Computed values

Measurements on SiC (α, P63mc) find a thermal conductivity of 490 W/(m K) (in the basal plane). PET-OMat-S (machine-learned potential) predicts that 8H-SiC [P63mc, no. 186] (initialized in form 1 of P63mc) has a basal-plane (⊥ c) lattice thermal conductivity at T = 300 K of 352.8 W m-1 K-1.
PBEsol predicts that hexagonal InGaO3 (remark: doubtful) has a basal-plane (⊥ c) lattice thermal conductivity at T = 300 K of 22.64 W m-1 K-1.
In experiments on unstrained CaCO3 (calcite, R-3c), the thermal conductivity is 4.5 W/(m K) (in the basal plane, 300 K). PBEsol predicts that calcite (CaCO3) (biaxial ε_∥ = +0.8%, (0001) plane) (remark: doubtful) has a basal-plane (⊥ c) lattice thermal conductivity at T = 300 K of 3.199 W m-1 K-1.
PBEsol predicts that Li2O [Fm-3m] (-2% biaxial strain in the (001) plane) (remark: doubtful) has a basal-plane (⊥ c) lattice thermal conductivity at T = 300 K of 24.90 W m-1 K-1.